Simulation summary

| crystal | space group | functional | result |
|---|---|---|---|
| Tl3GdP2S8 | P21, No. 4 | r²SCAN+rVV10 | magnitude of ms(Gd) with SOC 6.95 μB; total spin moment (SOC included) 6.97 μB per formula unit |
| Ti4AuSnC2 | P-6m2, No. 187 | r²SCAN | net spin moment 0.00 μB per atom |
| KBaYBr6 | P-31c | r²SCAN+rVV10 | me* (DOS) 6.4 m_0; NC (300 K) 4e+20 cm^-3; CB1–CB2 separation 0.00 eV; effective mass of a hole (m*h) 2.7 m_0; valence band DOS mass 3.4 m_0; valence-band effective DOS at 300 K 1.6e+20 cm^-3 |
| Nd3CoAlS7 | P63, No. 173 | r²SCAN | mean Nd Bader volume 18.7 Å^3; mean Co Bader volume 10.8 Å^3; mean Al Bader volume 4.9 Å^3; mean S Bader volume 27.3 Å^3 |
| Cs2K3H5 | C2/m | r²SCAN+rVV10 | energy separation between the two highest valence bands 0.17 eV |
| Ti4ZnAl4 | I4/mmm, No. 139 | r²SCAN | maximum ρλ over the transport axes 26.0 ×10⁻¹⁶ Ω m² |
| BaLaAuSeS2 | Cmcm, No. 63 | r²SCAN+rVV10 | magnitude of the S quadrupole coupling constant 16.6 MHz; highest ν_NQR(S) 8.29 MHz |
| YPtGa5 | P4/mmm, No. 123 | r²SCAN | G 42.8 GPa; elastic modulus (E) 111 GPa; Poisson's ratio ν 0.30; density ρ 8.15 g/cm³; hydrostatic bulk modulus 92.8 GPa; elastic anisotropy index Aᵁ 0.35 |
| LiBaSmS3 | Pnma, No. 62 | r²SCAN | me* (DOS) 0.53 m_0; NC (300 K) 9.7e+18 cm^-3; CB1–CB2 separation 0.50 eV; effective mass of a hole (m*h) 1.2 m_0; valence band DOS mass 1.6 m_0; valence-band effective DOS at 300 K 5.3e+19 cm^-3 |
| Ca8In2Sn | C2/m, No. 12 | r²SCAN | NN Ca–In separation 3.21 angstrom; NN Ca–Sn separation 3.23 angstrom |
| Ni2Co2Te5 | P-1, No. 2 | r²SCAN | DOS(EF) (with SOC) 0.56 per eV per atom |
| ordered Hf0.5Zr0.5Pt3 | P4/mmm, No. 123 | r²SCAN | absorption cross section per unit volume of a small sphere in water from 400 to 700 nm 6.6 μm²/μm³; absorption cross section per unit volume of a small sphere in water from 700 to 1350 nm 1.3 μm²/μm³ |
| KCd2RhF8 | P2/m, No. 10 | HSE06 | calculated energy band gap 3.87 eV |
| C12H8N4S | C2/c, No. 15 | r²SCAN+rVV10 | c-axis electron effective mass 2.9 m_0; electron mass parallel to the b-axis 22 m_0 |
| WPd4Pt | P2/m, No. 10 | r²SCAN | W 5d contribution to N(EF) in states per eV per W atom 0.96; Pd 4d contribution to N(EF) in states per eV per Pd atom 0.54; Pt 5d contribution to N(EF) in states per eV per Pt atom 0.53 |
| Sr3In4Sn2 | C2/m, No. 12 | r²SCAN | atomic volume 31.1 Å³ per atom |